crystal  system  theory  result
gas-phase reaction MoO(CH₃O)₂Cl₂ + CH₃OH → MoO(CH₃O)₃Cl + HCl  -  ωB97X-D3(BJ)  Mo-Cl distance (reacting bond in the first reactant) 2.32 Å; Mo-Cl Mayer bond order (reacting bond in the first reactant) 0.93; Hirshfeld charge on the Mo in the first reactant 0.90 e; H-O distance (reacting bond in the second reactant) 0.96 Å; H-O Mayer bond order (reacting bond in the second reactant) 0.98
gas-phase reaction MoCl₂I₃ + HI → MoClI₄ + HCl  -  ωB97X-D3(BJ)  Mo-Cl distance (reacting bond in the first reactant) 2.27 Å; Mo-Cl Mayer bond order (reacting bond in the first reactant) 1.13; Hirshfeld charge on the Mo in the first reactant 0.47 e; H-I distance (reacting bond in the second reactant) 1.61 Å; H-I Mayer bond order (reacting bond in the second reactant) 0.99
transition state for the gas-phase protolysis reaction MoOCl₃ + N₂H₄ → MoO(NH₂NH)Cl₂ + HCl  on the doublet surface  ωB97X-D3(BJ)  Mo-Cl distance (breaking bond) 3.87 Å; Mo-Cl Mayer bond order (breaking bond) 0.04; H-N distance (breaking bond) 1.16 Å; H-N Mayer bond order (breaking bond) 0.59; Mo-N distance (forming bond) 2.09 Å; Mo-N Mayer bond order (forming bond) 1.21
gas-phase reaction MoCl₅ + CH₃CH₂OH → Mo(CH₃CH₂O)Cl₄ + HCl  -  ωB97X-D3(BJ)  Mo-Cl distance (reacting bond in the first reactant) 2.28 Å; Mo-Cl Mayer bond order (reacting bond in the first reactant) 1.13; Hirshfeld charge on the Mo in the first reactant 0.65 e; H-O distance (reacting bond in the second reactant) 0.96 Å; H-O Mayer bond order (reacting bond in the second reactant) 0.98
saddle point for the gas-phase Mo(CH₃)Cl₄ + Al(CH₃)₃ → Mo(CH₃)₂Cl₃ + Al(CH₃)₂Cl ligand-exchange reaction  on the doublet potential energy surface, step 2 of 2  ωB97X-D3(BJ)  Mo-Cl distance (bond that the reaction breaks) 3.38 Å; Mo-Cl Mayer bond order (bond that the reaction breaks) 0.12; Al-C distance (bond that the reaction breaks) 2.76 Å; Al-C Mayer bond order (bond that the reaction breaks) 0.14; Mo-C distance (bond that the reaction forms) 2.14 Å; Mo-C Mayer bond order (bond that the reaction forms) 1.04